PBE predicts that cubic perovskite SnCsI₃ (-1.6% uniaxial strain along [001]) has a strain energy per atom of 1.511 meV/atom and an axial stress under uniaxial loading (tensile positive) of -0.612 GPa.

SevenNet-l3i5 (machine-learned potential) gives NbO₂ in I4₁/amd, no. 141 (-1.5% biaxial strain in the (001) plane, other dimensions held) a strain energy per atom of 10.20 meV/atom and a direction-averaged in-plane stress σip (positive for tension) of -9.210 GPa.

SevenNet-l3i5 (machine-learned potential) predicts that WSnO₅ in Pm, no. 6 (-0.8% biaxial strain in the (001) plane) has a strain energy per atom of 1.874 meV/atom and a direction-averaged in-plane stress σip (positive for tension) of -2.660 GPa.

PET-OMAD-S (machine-learned potential) gives Hf5Zr2N7 in C2/m (+2% biaxial strain in the (010) plane, other dimensions held) a strain energy per atom of 16.19 meV/atom and a direction-averaged in-plane stress σip (positive for tension) of 10.64 GPa.